| Compound | System | Functional | Remark | Result |
|---|---|---|---|---|
| a-Al₂O₃ with an OH site density of 7.2 sites/nm² | (dimethylamino)dimethyl(3,3,3-trifluoropropyl)silane adsorbed, supercell area of 1.11 nm² | transition-state theory on ωB97M-V//r2SCAN+rVV10 | not checked against measurements; one patch of a glass that a learned potential made; the slab has a lower form | molecular desorption activation energy from the local Arrhenius slope at 250 °C 1.43 eV; log10 of the molecular desorption rate constant in s⁻¹ at 150 °C 3.9; log10 of the molecular desorption rate constant in s⁻¹ at 250 °C 7.2; log10 of the molecular desorption rate constant in s⁻¹ at 350 °C 9.4; log10 of the molecular desorption rate constant in s⁻¹ at 450 °C 11.0 |
| amorphous Si3N4 with 4.3 NH2 and 4.3 NH per nm² | bis(ethylcyclopentadienyl)ruthenium adsorbed on a full inhibitor layer of 1,2,4-triazole (bound by triazole + NH2* → C2H2N3* + NH3; 3.4 per nm²), 1.16 nm² cell | transition-state theory on r2SCAN+rVV10 | not checked against measurements; one patch of a glass that a learned potential made; the slab has a lower form; with estimated vibrations | molecular desorption activation energy from the local Arrhenius slope at 250 °C 0.77 eV; log10 of the prefactor of molecular desorption in s⁻¹ at 250 °C 18.2; log10 of the molecular desorption rate constant in s⁻¹ at 150 °C 9.0; log10 of the molecular desorption rate constant in s⁻¹ at 250 °C 10.8; log10 of the molecular desorption rate constant in s⁻¹ at 350 °C 12.0 |
| a-SiO₂ with an OH site density of 4.1 sites/nm² | (1,3-cyclohexadiene)(p-cymene)ruthenium adsorbed on a full inhibitor layer of acetic acid (bound by AcOH + OH* → C2H3O2* + H2O; 3.4 per nm²), less one molecule per cell,, supercell area of 1.45 nm² | transition-state theory on HSE06-D3(BJ)//r2SCAN+rVV10 | not checked against measurements; one patch of a glass that a learned potential made; the slab has a lower form; with estimated vibrations | molecular desorption activation energy from the local Arrhenius slope at 250 °C 0.88 eV; log10 of the molecular desorption rate constant in s⁻¹ at 150 °C 8.5; log10 of the molecular desorption rate constant in s⁻¹ at 250 °C 10.5; log10 of the molecular desorption rate constant in s⁻¹ at 350 °C 11.8 |
| clean (0001) surface of ruthenium | tetrakis(dimethylamido)hafnium adsorbed on a full inhibitor layer of trimethylamine (bound by NMe3 → C3H8N* + ½ H2; 3.2 per nm²), supercell area of 1.57 nm² | transition-state theory on optB88-vdW//r2SCAN+rVV10 | not checked against measurements; with estimated vibrations | molecular desorption activation energy from the local Arrhenius slope at 250 °C 0.84 eV; log10 of the molecular desorption rate constant in s⁻¹ at 150 °C 9.1; log10 of the molecular desorption rate constant in s⁻¹ at 250 °C 11.0; log10 of the molecular desorption rate constant in s⁻¹ at 350 °C 12.3 |
| bare Mo(110) | Mo(CO)6 adsorbed on a full inhibitor layer of trimethoxy(phenyl)silane (bound by SiPh(OMe)3 → SiC9H13O3* + ½ H2; 1.3 per nm²), less one molecule per cell,, 1.54 nm² cell | transition-state theory on r2SCAN+rVV10 | not checked against measurements; the adsorbed molecule has taken so much charge that it has all but reacted; with estimated vibrations | molecular desorption activation energy from the local Arrhenius slope at 250 °C 5.42 eV; log10 of the prefactor of molecular desorption in s⁻¹ at 250 °C 20.5; log10 of the molecular desorption rate constant in s⁻¹ at 150 °C -44.1; log10 of the molecular desorption rate constant in s⁻¹ at 250 °C -31.7; log10 of the molecular desorption rate constant in s⁻¹ at 350 °C -23.3 |
| bare Cu(111) | bis(ethylcyclopentadienyl)ruthenium adsorbed on a full inhibitor layer of CF3COOH (bound by CF3COOH → C2O2F3* + ½ H2; 6.1 per nm²), 1.48 nm² cell | transition-state theory on optB88-vdW//r2SCAN+rVV10 | not checked against measurements; the adsorbed precursor is ionized, so this holds only at about one per cell; with estimated vibrations | molecular desorption activation energy from the local Arrhenius slope at 250 °C 1.11 eV; log10 of the molecular desorption rate constant in s⁻¹ at 150 °C 5.0; log10 of the molecular desorption rate constant in s⁻¹ at 250 °C 7.5; log10 of the molecular desorption rate constant in s⁻¹ at 350 °C 9.2 |
| clean (110) surface of tungsten | (cyclopentadienyl)tris(dimethylamido)hafnium adsorbed on a full inhibitor layer of thiophene (bound by thiophene → C4H4S*; 2.7 per nm²), supercell area of 1.48 nm² | transition-state theory on r2SCAN+rVV10 | not checked against measurements; with estimated vibrations | molecular desorption activation energy from the local Arrhenius slope at 250 °C 0.92 eV; log10 of the prefactor of molecular desorption in s⁻¹ at 250 °C 19.1; log10 of the molecular desorption rate constant in s⁻¹ at 150 °C 8.1; log10 of the molecular desorption rate constant in s⁻¹ at 250 °C 10.3; log10 of the molecular desorption rate constant in s⁻¹ at 350 °C 11.7 |
| pristine (100) surface of TiN | tricarbonyl(2,3-dimethylbutadiene)ruthenium adsorbed, supercell area of 1.16 nm² | transition-state theory on rev-vdW-DF2//r2SCAN+rVV10 | not checked against measurements | molecular desorption activation energy from the local Arrhenius slope at 250 °C 1.22 eV; log10 of the molecular desorption rate constant in s⁻¹ at 150 °C 5.9; log10 of the molecular desorption rate constant in s⁻¹ at 250 °C 8.7; log10 of the molecular desorption rate constant in s⁻¹ at 350 °C 10.6; log10 of the molecular desorption rate constant in s⁻¹ at 450 °C 11.9 |
| a-WO₃ with 4.1 OH/nm² (W native oxide model) | tricarbonyl(2,3-dimethylbutadiene)ruthenium adsorbed, supercell area of 1.46 nm² | transition-state theory on optB88-vdW//r2SCAN+rVV10 | not checked against measurements; one patch of a glass that a learned potential made | molecular desorption activation energy from the local Arrhenius slope at 250 °C 0.89 eV; log10 of the molecular desorption rate constant in s⁻¹ at 150 °C 7.7; log10 of the molecular desorption rate constant in s⁻¹ at 250 °C 9.7; log10 of the molecular desorption rate constant in s⁻¹ at 350 °C 11.1; log10 of the molecular desorption rate constant in s⁻¹ at 450 °C 12.0 |
| a-HfO₂ with an OH site density of 6.7 sites/nm² | tetrakis(tert-butoxo)hafnium adsorbed on a full inhibitor layer of butanethiol (bound by BuSH + OH* → C4H9S* + H2O; 3.3 per nm²), less one molecule per cell,, supercell area of 1.19 nm² | transition-state theory on HSE06-D3(BJ)//r2SCAN+rVV10 | not checked against measurements; crowded by its periodic images; one patch of a glass that a learned potential made; with estimated vibrations | molecular desorption activation energy from the local Arrhenius slope at 250 °C 0.96 eV; log10 of the molecular desorption rate constant in s⁻¹ at 150 °C 9.3; log10 of the molecular desorption rate constant in s⁻¹ at 250 °C 11.6; log10 of the molecular desorption rate constant in s⁻¹ at 350 °C 13.0 |
| a-Ta₂O₅ with an OH site density of 4.7 sites/nm² | butylphosphonic acid adsorbed, supercell area of 1.27 nm² | transition-state theory on ωB97M-V//r2SCAN+rVV10 | not checked against measurements; one patch of a glass that a learned potential made; the slab has a lower form | molecular desorption activation energy from the local Arrhenius slope at 250 °C 2.19 eV; log10 of the molecular desorption rate constant in s⁻¹ at 150 °C -5.1; log10 of the molecular desorption rate constant in s⁻¹ at 250 °C -0.1; log10 of the molecular desorption rate constant in s⁻¹ at 350 °C 3.3; log10 of the molecular desorption rate constant in s⁻¹ at 450 °C 5.7 |
| hydroxylated monoclinic ZrO2(-111), with 4.5 bridging OH per nm² | HfCl4 adsorbed on a full inhibitor layer of acetylacetone (enol) (bound by Hacac + OH* → C5H7O2* + H2O; 3.0 per nm²), less one molecule per cell,, 1.33 nm² cell | transition-state theory on r2SCAN+rVV10 | not checked against measurements; the reference layer relaxed to a lower form; with estimated vibrations | molecular desorption activation energy from the local Arrhenius slope at 250 °C 1.93 eV; log10 of the prefactor of molecular desorption in s⁻¹ at 250 °C 17.3; log10 of the molecular desorption rate constant in s⁻¹ at 150 °C -5.7; log10 of the molecular desorption rate constant in s⁻¹ at 250 °C -1.3; log10 of the molecular desorption rate constant in s⁻¹ at 350 °C 1.7 |